Calculated properties

Crystal & Symmetry & Case & Theory & Remark & Result \\
\hline
Al₅PSb₄ & I-4, #82 & - & PET-OMat-S+D3(BJ) (machine-learned potential) & without LO-TO splitting & ω_max(Γ) 403 cm^-1 \\
Ta₂Nb₃ & Fmmm, #69 & - & HSEsol & - & mean atomic volume 18 A^3/atom \\
Hg2GeTe4 & I-4 & - & optB88-vdW & without LO-TO splitting & ω_max(Γ) 227 cm^-1 \\
Mo₃S₂SeTe₃ & Cm, #8 & - & rVV10 & - & orientationally averaged effective hole mass (harmonic average) 1.168 mₑ; Hill-averaged shear modulus GH 21.14 GPa; Hill-averaged Young's modulus 55.10 GPa; Hill-averaged Poisson ratio 0.303 \\
SrCa₅Te₆ & C2/m, #12 & - & HSE06 & - & formation energy from the elements -1.9 eV/atom \\
NiAs-type titanium monosulfide & - & -3.6% [1-100] uniaxial strain, lateral dimensions fixed & PBEsol & - & lowest optical phonon frequency at Γ (imaginary shown as negative) 263.7 cm^-1 \\
Sc₂GaAlN₄ & P4/mmm, #123 & +2.4% isotropic strain within the (001) plane & LAK & - & calculated electronic band gap 1.2 eV \\
CsK2Br3 & I4/mmm & - & SevenNet-l3i5 (machine-learned potential) & - & Hill-averaged shear modulus GH 3.99 GPa; Hill-averaged Young's modulus 10.74 GPa; E − E(P-3m1) 18.70 meV/atom; Hill-averaged Poisson ratio 0.346; longitudinal acoustic velocity (polycrystalline average) 2.410 km s⁻¹; S-wave velocity of the polycrystalline material 1.170 km s⁻¹ \\